Simulation summary

MnFe6 (P-6m2) / DFT (r2SCAN) / energy of formation 0.14 eV/atom
C2F4 (P21/c, no. 14) / hybrid DFT (HSE06) / computed band gap 6.46 eV
VPd6Ga (P4/mmm, no. 123), (001) surface plane / DFT (r2SCAN) / surface energy 1.46 J/m2
CuTi2(PO4)3 (Cc, no. 9), start: r²SCAN / derived from DFT (r²SCAN) / band gap of the r2SCAN run from which G0W0 starts 0.98 eV
PaHfW (P3m1, no. 156) / DFT (r2SCAN) / density 16.24 g/cm³ / cohesive energy 6.68 eV/atom / states at Fermi level 1.227 per eV per atom
BaV3Au (P4/nmm) / DFT (r2SCAN) / largest atomic moment 1.88 μB / magnetisation 0.00 T / size of the spin polarisation at Fermi level 0.00 %
GaOsO4 (Cmmm) / DFT (r2SCAN) / net moment 0.00 μB/atom
Pb3S (P4/nmm) / r²SCAN+rVV10 / energy of formation -0.32 eV/atom
Li4Mn8Fe3AlO16 (P-4m2) / hybrid DFT (HSE06) / net moment 0.16 μB/atom
Mn2B5 (P63/mmc, no. 194), (21-30) surface plane, no spin / DFT (r2SCAN) / work function 4.55 eV
HfMnZn2 (P21/m) / DFT (r2SCAN) / largest atomic moment 3.30 μB / magnetisation 0.00 T / size of the spin polarisation at Fermi level 0.00 %
YCo2NiZn2 (Cmmm), double counting: fixed, bands: r2scan, kelvin: 600 / r²SCAN+DMFT at 600 K with a fixed double counting / magnetic ions' share of the states at the poorer edge of the gap by DMFT, taken as 0 if there is no gap or a wide band sets it 0.00 %
Ni5B3 (I4/mcm, no. 140) / DFT (r2SCAN) / net moment 0.00 μB/atom
NbFe2AlC2 (P63/mmc, no. 194), double counting: fixed, bands: pbesol, kelvin: 600 / PBEsol+DMFT at 600 K with a fixed double counting, paramagnetic / paramagnet's gap by DMFT 0.0 eV / mass enhancement by DMFT 1.26 / electronic heat capacity coefficient γ by DMFT, per formula unit 10.7 mJ/(mol K²) / paramagnet's largest lasting local moment along one axis by DMFT 0.17 μB / largest instantaneous local moment along one axis by DMFT 1.68 μB
CuMn2S3 (Ibam, no. 72) / DFT (r2SCAN) / largest atomic moment 4.08 μB / magnetisation 0.00 T / lead of parallel spins over the best other order -79 meV per magnetic atom
W4Si3 (I4/mmm, no. 139) / DFT (r2SCAN) / density 13.65 g/cm³ / cohesive energy 6.60 eV/atom / states at Fermi level 0.557 per eV per atom